Calculated properties

gaseous SnBr4⁻, doublet, anion of: tin tetrabromide
functional: ωB97X-D3(BJ)
Hirshfeld partial charge on tin: 0.29 e
lowest Br Hirshfeld atomic charge: -0.35 e
highest q_Hirshfeld among the Br atoms: -0.29 e
spin population (Hirshfeld) of the tin atom: 0.32
lowest Hirshfeld atomic spin density among the Br atoms: 0.10
maximum Hirshfeld spin population on a single Br atom: 0.24

gaseous SnO(OH)2⁺, doublet, cation of: dihydroxooxotin
functional: ωB97X-D3(BJ)
Hirshfeld partial charge on tin: 1.16 e
Hirshfeld partial charge on the terminal oxygen bound to the central tin: -0.09 e
Hirshfeld group charge of each hydroxido ligand: -0.04 e
spin population (Hirshfeld) of the tin atom: 0.03
unpaired spin population on the terminal O of the central Sn from Hirshfeld analysis: 0.97
Hirshfeld spin per OH ligand: 0.00

gaseous SnBrI⁺, doublet, cation of: bromoiodotin
functional: ωB97X-D3(BJ)
Hirshfeld partial charge on tin: 0.70 e
Hirshfeld partial charge on bromine: 0.04 e
Hirshfeld partial charge on iodine: 0.25 e
spin population (Hirshfeld) of the tin atom: 0.00
spin population (Hirshfeld) of the bromine atom: 0.35
spin population (Hirshfeld) of the iodine atom: 0.65

gaseous SnH3(SH)⁻, doublet, anion of: trihydrido(sulfanyl)tin
functional: ωB97X-D3(BJ)
Hirshfeld partial charge on tin: -0.05 e
minimum Hirshfeld atomic charge among terminal H atoms on the central Sn: -0.18 e
most positive Hirshfeld partial charge on a single terminal H at the Sn centre: -0.15 e
net Hirshfeld charge on the hydrosulfide ligand: -0.46 e
spin population (Hirshfeld) of the tin atom: 0.53
lowest Hirshfeld spin population among terminal H ligands on the Sn center: 0.02

gaseous SnBr3I⁺, doublet, cation of: tribromoiodotin
functional: ωB97X-D3(BJ)
Hirshfeld partial charge on tin: 0.51 e
lowest Br Hirshfeld atomic charge: 0.04 e
highest q_Hirshfeld among the Br atoms: 0.09 e
Hirshfeld partial charge on iodine: 0.33 e
spin population (Hirshfeld) of the tin atom: 0.01
lowest Hirshfeld atomic spin density among the Br atoms: 0.00

gaseous SnMe3Ph, name: trimethyl(phenyl)tin
functional: ωB97X-D3(BJ)
Hirshfeld partial charge on tin: 0.51 e
Hirshfeld charge on each CH3 ligand: -0.12 e
Hirshfeld charge on the phenyl ligand: -0.14 e

gaseous SnF4(AsH3), name: (arsine)tetrafluorotin
functional: ωB97X-D3(BJ)
Hirshfeld partial charge on tin: 0.77 e
charge on each fluorine atom by Hirshfeld partitioning: -0.28 e
Hirshfeld charge on the arsine ligand: 0.35 e

gaseous SnH3(NH2)⁺, doublet, cation of: amidotrihydridotin
functional: ωB97X-D3(BJ)
Hirshfeld partial charge on tin: 0.67 e
Hirshfeld charge per terminal H on the central Sn atom: -0.02 e
Hirshfeld charge of the amido ligand: 0.39 e
spin population (Hirshfeld) of the tin atom: 0.03
Hirshfeld spin population on each terminal H atom bonded to the central Sn: 0.02
amido ligand spin population (Hirshfeld): 0.94

gaseous SnMeF2, name: difluoro(methyl)tin
functional: ωB97X-D3(BJ)
Hirshfeld partial charge on tin: 0.62 e
q_Hirshfeld(CH₃): 0.00 e
charge on each fluorine atom by Hirshfeld partitioning: -0.31 e
spin population (Hirshfeld) of the tin atom: 0.63
net Hirshfeld spin population (α − β) on Me: 0.25
integrated spin density on each F atom (Hirshfeld partitioning): 0.06

gaseous SnCl(NH2)3⁻, doublet, anion of: triamidochlorotin
functional: ωB97X-D3(BJ)
Hirshfeld partial charge on tin: 0.33 e
Hirshfeld partial charge on chlorine: -0.49 e
lowest Hirshfeld charge on a single amido ligand: -0.29 e
highest Hirshfeld charge on an NH2 ligand: -0.27 e
spin population (Hirshfeld) of the tin atom: 0.53
spin population (Hirshfeld) of the chlorine atom: 0.15

gaseous SnMeCl⁺, doublet, cation of: chloro(methyl)tin
functional: ωB97X-D3(BJ)
Hirshfeld partial charge on tin: 0.85 e
q_Hirshfeld(CH₃): 0.20 e
Hirshfeld partial charge on chlorine: -0.05 e
spin population (Hirshfeld) of the tin atom: 0.49
net Hirshfeld spin population (α − β) on Me: 0.41
spin population (Hirshfeld) of the chlorine atom: 0.10

gaseous SnMe3(acac), name: (acetylacetonato)trimethyltin
functional: ωB97X-D3(BJ)
Hirshfeld partial charge on tin: 0.59 e
lowest sum of Hirshfeld atomic charges over one CH3 ligand: -0.15 e
most positive sum of stockholder (Hirshfeld) atomic charges over one methyl ligand: -0.12 e
Hirshfeld fragment charge q(acac): -0.21 e

gaseous SnCl3(OMe)⁺, doublet, cation of: trichloro(methoxo)tin
functional: ωB97X-D3(BJ)
Hirshfeld partial charge on tin: 0.71 e
lowest Cl Hirshfeld atomic charge: -0.04 e
highest q_Hirshfeld among the Cl atoms: -0.03 e
charge on the MeO ligand from Hirshfeld population analysis: 0.38 e
spin population (Hirshfeld) of the tin atom: 0.01
lowest Hirshfeld atomic spin density among the Cl atoms: 0.00

gaseous SnCl4(PMe3)⁻, doublet, anion of: tetrachloro(trimethylphosphine)tin
functional: ωB97X-D3(BJ)
Hirshfeld partial charge on tin: 0.28 e
charge on each chlorine atom by Hirshfeld partitioning: -0.37 e
Hirshfeld charge on the trimethylphosphine ligand: 0.19 e
spin population (Hirshfeld) of the tin atom: 0.48
lowest Hirshfeld atomic spin density among the Cl atoms: 0.12
maximum Hirshfeld spin population on a single Cl atom: 0.13

gaseous SnFBr2, name: dibromofluorotin
functional: ωB97X-D3(BJ)
Hirshfeld partial charge on tin: 0.53 e
Hirshfeld partial charge on fluorine: -0.29 e
charge on each bromine atom by Hirshfeld partitioning: -0.12 e
spin population (Hirshfeld) of the tin atom: 0.56
spin population (Hirshfeld) of the fluorine atom: 0.08
integrated spin density on each Br atom (Hirshfeld partitioning): 0.18

gaseous SnMeBr3⁻, doublet, anion of: tribromo(methyl)tin
functional: ωB97X-D3(BJ)
Hirshfeld partial charge on tin: 0.29 e
q_Hirshfeld(CH₃): -0.19 e
lowest Br Hirshfeld atomic charge: -0.37 e
highest q_Hirshfeld among the Br atoms: -0.36 e
spin population (Hirshfeld) of the tin atom: 0.41
net Hirshfeld spin population (α − β) on Me: 0.06

gaseous SnH3(SiH3)⁺, doublet, cation of: trihydrido(silyl)tin
functional: ωB97X-D3(BJ)
Hirshfeld partial charge on tin: 0.59 e
Hirshfeld charge per terminal H on the central Sn atom: -0.01 e
silyl group charge (Hirshfeld): 0.45 e
spin population (Hirshfeld) of the tin atom: 0.38
Hirshfeld spin population on each terminal H atom bonded to the central Sn: 0.03
Hirshfeld spin population of the silyl group: 0.54

gaseous SnFI3, name: fluorotriiodotin
functional: ωB97X-D3(BJ)
Hirshfeld partial charge on tin: 0.43 e
Hirshfeld partial charge on fluorine: -0.29 e
charge on each iodine atom by Hirshfeld partitioning: -0.05 e

gaseous SnMe(NMe2)⁺, doublet, cation of: (dimethylamido)(methyl)tin
functional: ωB97X-D3(BJ)
Hirshfeld partial charge on tin: 0.64 e
q_Hirshfeld(CH₃): -0.05 e
q_Hirshfeld(NMe2): 0.41 e
spin population (Hirshfeld) of the tin atom: 0.03
net Hirshfeld spin population (α − β) on Me: 0.05
sum of Hirshfeld atomic spin populations over the dimethylamido ligand: 0.92

gaseous Sn(SMe)4⁻, doublet, anion of: tetrakis(methanethiolato)tin
functional: ωB97X-D3(BJ)
Hirshfeld partial charge on tin: 0.24 e
least positive Hirshfeld charge on one methanethiolato ligand: -0.33 e
most positive Hirshfeld charge on one methanethiolato ligand: -0.29 e
spin population (Hirshfeld) of the tin atom: 0.37
lowest Hirshfeld spin population on one methanethiolato ligand: 0.04
highest Hirshfeld spin population on one methanethiolato ligand: 0.28

gaseous Sn(OAc)2, name: bis(acetato)tin
functional: ωB97X-D3(BJ)
Hirshfeld partial charge on tin: 0.50 e
Hirshfeld charge on each acetato ligand: -0.25 e

gaseous SnEt3⁺, singlet, cation of: triethyltin
functional: ωB97X-D3(BJ)
Hirshfeld partial charge on tin: 0.80 e
q_Hirshfeld per Et ligand: 0.07 e

gaseous SnFI3⁺, doublet, cation of: fluorotriiodotin
functional: ωB97X-D3(BJ)
Hirshfeld partial charge on tin: 0.55 e
Hirshfeld partial charge on fluorine: -0.23 e
lowest I Hirshfeld atomic charge: 0.17 e
highest q_Hirshfeld among the I atoms: 0.26 e
spin population (Hirshfeld) of the tin atom: 0.01
spin population (Hirshfeld) of the fluorine atom: 0.00

gaseous SnF4, name: tin tetrafluoride
functional: ωB97X-D3(BJ)
Hirshfeld partial charge on tin: 0.98 e
charge on each fluorine atom by Hirshfeld partitioning: -0.25 e